Computed values

We ran PBEsol on Au2ZnSiO4 (I-4, no. 82) (using the Ag2ZnSiO4 cell parameters) and found that its density of states N(E) averaged over approximately EF ± 0.2 eV is 0.439 states/eV per atom.

When Li (Im-3m) is calculated with rev-vdW-DF2, the density of states N(E) averaged over approximately EF ± 0.2 eV is 0.484 states/eV per atom and the average Fermi velocity is 8.309 10⁵ m/s.

When MoIr3 (P63/mmc) (+2.4% biaxial strain in the (11-20) plane, other dimensions held) is calculated with PBEsol, the density of states N(E) averaged over approximately EF ± 0.2 eV is 0.633 states/eV per atom, the E_strain is 43.05 meV atom⁻¹ and the average of the two in-plane principal stresses (tension taken as positive) is 19.01 GPa.

When SrPdZn2In (Imm2) is calculated with r2SCAN+SOC, the density of states N(E) averaged over approximately EF ± 0.2 eV is 0.508 states/eV per atom.

When MnCo2Pd (P4mm) is calculated with PBEsol, the density of states N(E) averaged over approximately EF ± 0.2 eV is 0.781 states/eV per atom, the average Fermi velocity is 2.954 10⁵ m/s, the spin polarization around the Fermi energy is -32.98 %, the Hill-averaged shear modulus GH is 80.93 GPa, the Young's modulus (Voigt–Reuss–Hill average) is 212.7 GPa and the elastic tensor component C11 is 307.4 GPa.

We ran r2SCAN on NbAl (P2_13, no. 198) and found that its density of states N(E) averaged over approximately EF ± 0.2 eV is 0.777 states/eV per atom.

We ran PBEsol on W2Nb (Cmcm, no. 63) (-2.4% (100) biaxial strain) and found that its density of states N(E) averaged over approximately EF ± 0.2 eV is 0.420 states/eV per atom, its E_strain is 30.64 meV atom⁻¹ and its average of the two in-plane principal stresses (tension taken as positive) is -12.79 GPa.

We ran PBEsol on CaAuPtGe2 (I-4m2, no. 119) and found that its density of states N(E) averaged over approximately EF ± 0.2 eV is 0.426 states/eV per atom, its unscreened plasma energy averaged over polarisation directions is 5.559 eV, its basal-plane Drude plasma energy ħω_p is 5.394 eV, its c-axis Drude plasma frequency is 5.874 eV, its direction-averaged ρλ is 12.38 10⁻¹⁶ Ω m² and its basal-plane ρλ is 12.35 10⁻¹⁶ Ω m².

When ZrNbW2Ge2 (P4mm) (on the lattice of ZrNbV2Ge2) is calculated with LDA (VWN), the density of states N(E) averaged over approximately EF ± 0.2 eV is 0.506 states/eV per atom.

When Ag2Al (Cmc2_1, no. 36) is calculated with r2SCAN, the density of states N(E) averaged over approximately EF ± 0.2 eV is 0.286 states/eV per atom.

When SrAg3Ga (I4mm, no. 107) is calculated with PBEsol+U, the density of states N(E) averaged over approximately EF ± 0.2 eV is 0.468 states/eV per atom.

We ran rev-vdW-DF2 on Co5As (Cmmm, no. 65) and found that its density of states N(E) averaged over approximately EF ± 0.2 eV is 1.051 states/eV per atom, its spin polarization around the Fermi energy is -32.18 % and its maximum atom-resolved spin moment is 1.365 μB.

We ran r2SCAN on TiFeNiAl (F-43m, no. 216) (+4.5% (001) biaxial strain) and found that its density of states N(E) averaged over approximately EF ± 0.2 eV is 0.402 states/eV per atom, its average Fermi velocity is 3.273 10⁵ m/s, its spin polarization around the Fermi energy is 71.35 %, its maximum atom-resolved spin moment is 1.335 μB, its E_strain is 42.54 meV atom⁻¹ and its average of the two in-plane principal stresses (tension taken as positive) is 11.51 GPa.

When NbCuNi6 (Cmmm, no. 65) (-3% (001) biaxial strain) is calculated with PBEsol, the density of states N(E) averaged over approximately EF ± 0.2 eV is 0.976 states/eV per atom, the E_strain is 23.73 meV atom⁻¹ and the average of the two in-plane principal stresses (tension taken as positive) is -11.38 GPa.

We ran SCAN on Mn2CoSn (F-43m, no. 216) (+2% (111) biaxial strain) and found that its density of states N(E) averaged over approximately EF ± 0.2 eV is 0.219 states/eV per atom and its average Fermi velocity is 7.852 10⁵ m/s.

We ran mBEEF on ZnSn2 (Fm-3m) (remark: doubtful: the k-mesh, or the interpolation on it, may be too coarse) and found that its density of states N(E) averaged over approximately EF ± 0.2 eV is 0.152 states/eV per atom and its average Fermi velocity is 6.735 10⁵ m/s.

When ScRuPtSn (I-4m2, no. 119) is calculated with PBEsol, the density of states N(E) averaged over approximately EF ± 0.2 eV is 0.266 states/eV per atom, the average Fermi velocity is 7.359 10⁵ m/s, the Hill-averaged shear modulus GH is 84.37 GPa, the Young's modulus (Voigt–Reuss–Hill average) is 219.0 GPa, the elastic tensor component C11 is 267.6 GPa and the elastic tensor component C12 is 134.7 GPa.

We ran r2SCAN+SOC on ScTe (P63/mmc) and found that its density of states N(E) averaged over approximately EF ± 0.2 eV is 0.596 states/eV per atom.

We ran r2SCAN on AgSn (P2_1/m, no. 11) and found that its density of states N(E) averaged over approximately EF ± 0.2 eV is 0.344 states/eV per atom and its average Fermi velocity is 9.992 10⁵ m/s.

When ScAu2Cd (Fm-3m) is calculated with rev-vdW-DF2, the density of states N(E) averaged over approximately EF ± 0.2 eV is 0.530 states/eV per atom and the average Fermi velocity is 6.837 10⁵ m/s.

When Hf2AlC (R3m) is calculated with r2SCAN, the density of states N(E) averaged over approximately EF ± 0.2 eV is 0.273 states/eV per atom and the average Fermi velocity is 5.730 10⁵ m/s.

We ran SCAN on MgSc3Cu2 (P4/mmm, no. 123) and found that its density of states N(E) averaged over approximately EF ± 0.2 eV is 0.609 states/eV per atom.

When Mo2GaC MAX phase (P63/mmc) is calculated with PBEsol, the density of states N(E) averaged over approximately EF ± 0.2 eV is 0.558 states/eV per atom.

When Heusler NbRu2Al (ε_[111] = +1%, uniaxial) is calculated with LDA, the density of states N(E) averaged over approximately EF ± 0.2 eV is 0.080 states/eV per atom.